DFT results

monolayer MoTe2 on Tl(10-10) by r2SCAN+rVV10 with HSE06 band edges (remark: this method failed a lab check: a barrier's change between two contacts, against spectra) → electron barrier 0.345 eV, hole barrier 1.03 eV